Simulation summary

crystal, symmetry, system, method, result
Hf4NiSn intermetallic, "P4/mcc, tetragonal", "(101) face, film thickness 6.3 Å", r2SCAN+rVV10, surface energy γ 1.93 J m⁻²
HfS2Te4Zr2, "Cm, monoclinic", -, r2SCAN+D3(BJ), mean S–neighbor distance (3 nearest neighbors) 2.555 Å
Ti2WGe2 (titanium tungsten germanide), "P4/mbm, tetragonal", -, DFT-PBEsol, lowest zone-centre optic mode frequency (negative when imaginary) 87.63 cm-1
Lu2Mg3N3O3Sc, "C2/m, monoclinic", -, DFT-PBEsol, "isotropic aggregate V_P 7.150 km s⁻¹; speed of sound (shear waves, polycrystal) 4.411 km s⁻¹; elastic Debye temperature θ_D 645.2 K"